* tantalum nitride [P-62m], interstitial tin atom (Sn_{i}): r2SCAN (remark: not checked against measurements; may not be converged with the cell's size; it pushes an atom of N off its site) dissolution energy of Sn, referenced to bulk Sn 11.65 eV
* gas-phase ion-pair formation e⁻ + ScH(OiPr)2 → Sc(OiPr)2⁺ + H⁻ + e⁻: B2GP-PLYP-D3(BJ)//ωB97X-D3(BJ) (remark: not checked against measurements) minimum energy thermochemically required for the reaction at 0 K 8.02 eV
* bare GaAs(110), C atom (bonded to 3 H and Al; one of 2 alike) of intact adsorbed AlMe3, coverage 0.74 per nm²: PBEsol ΔSCF on r²SCAN+rVV10 geometries (remark: its lab check passed, but had no case like this) C 1s core-level binding energy (CLBE, from the surface's pre-adsorption vacuum level, aligned to one measured peak) 288.51 eV
* stibnite antimony trisulfide, aluminum atom occupying an antimony lattice site (Al_{Sb}), on the 4c site with 5 S neighbours at a mean 2.70 Å: r²SCAN+rVV10 with HSE06 band edges (remark: a further charge may be stable; a charge may not be stable; a lower state may be missing) maximum stable charge state 0.00 e, lower limit of the stable charge states -2 e